DFT results

Pd6BH3 (P31m, no. 157) by DFT (r2SCAN) -> Allen–Dynes logarithmic average frequency 20.5 meV, r2SCAN product λ⟨ω²⟩ of EPC constant and mean square phonon frequency 1105 meV²
CsZr2Ti3NbO13 (P-1, no. 2), gap: HSE06, wavelength: 589, thickness: 500 by r2SCAN with independent particles and HSE06's gap, where absorption reaches 1 per μm -> photon energy at which the absorption coefficient reaches 1 μm⁻¹ 5.12 eV